DFT results

formula, symmetry, case, theory, remark, result
monoclinic Sr2BeO3, "C2/c, no. 15", -, DFT (r2SCAN), -, density 4.38 g/cm³; energy above competing phases 83 meV/atom; cohesive energy 5.55 eV/atom
tetragonal MnNi6As, "P4/mmm, no. 123", -, r2SCAN+rVV10, -, ratio of the second-greatest to the greatest of the three principal plasma energies 0.97; share of sunlight that a flat surface absorbs 36 %; transmittance of daylight through a film 10 nm thick 17 %; plasmonic quality −ε1/ε2 at 1550 nm 0.00; reflectance at 1550 nm 66 %; contrast of the reflectance between polarisations at 1550 nm 4 points
orthorhombic Nb8Fe (001) surface, "Fmmm, no. 69", -, r2SCAN+rVV10, -, surface energy 2.50 J/m²
orthorhombic Sc4CP2, "Pbam, no. 55", -, DFT-PBEsol, -, formation energy -1.13 eV per atom
tetragonal Ag2BeSnS4, "I-42m, no. 121", -, DFT (r2SCAN), -, electronic permittivity 6.69
Li2PdIn, F-43m, -, DFT (r2SCAN), -, width of the hyperbolic range of photon energy 0.00 eV; chroma C* 25; lightness L* 92; redness a* -4; yellowness b* 24; least plasma energy over polarisations 7.34 eV
hexagonal Cr2GaC, "P63/mmc, no. 194", -, G0W0@r2SCAN, -, lifetime of electrons at 2 eV by G0W0 4.9 fs; inelastic mean free path of electrons at 2 eV by G0W0 0.91 nm; inelastic mean free path of electrons at 5 eV by G0W0 0.5 nm; lifetime of holes at 2 eV by G0W0 4.4 fs; inelastic mean free path of holes at 2 eV by G0W0 1.0 nm
tetragonal NaCuGe, "I4/mmm, no. 139", -, DFT (r2SCAN), -, shear modulus 25 GPa; Young's modulus 63 GPa
cubic Fe3Pt, "Fm-3m, no. 225", -, "phonons alone in PBEsol, with the spins held in order, at 300 K", -, phonon-limited mean free path of electrons at 300 K 48.2 nm; phonon-limited resistivity at 300 K 3.67 μΩ cm
orthorhombic Au4Pb3 (113) surface, "Cmcm, no. 63", -, DFT (r2SCAN), -, work function 3.83 eV
trigonal ordered Mg0.2Cd0.8O (10-11) surface, "P3m1, no. 156", -, DFT (r2SCAN), may be polar, surface energy 1.00 J/m²
BaLaBi, I4/mmm, -, r2SCAN+rVV10, the magnetic order is undecided, net magnetic moment 0.28 μB per atom
tetragonal Pr2CuBi4, "P-4m2, no. 115", -, r2SCAN+rVV10, -, volume 28.9 Å³ per atom
Cu8Al, I4/mmm, (101) surface, DFT (r2SCAN), -, surface energy 1.80 J/m²
hexagonal DyCd2 (10-11) surface, "P6/mmm, no. 191", -, DFT (r2SCAN), -, work function 3.68 eV
monoclinic ordered GeTe0.5S0.5, "P21/m, no. 11", -, r2SCAN+rVV10, -, net magnetic moment 0.00 μB per atom